Calculated properties

Calculations on BaIn2Te4 (space group Cccm) with HSE yield a magnetic moment per atom of 0.00 μB per atom. Calculations on Pa4MnO10 (space group No. 87) with r²SCAN+U (remark: the magnetic order is undecided) yield a magnetic moment per atom of 0.20 μB per atom.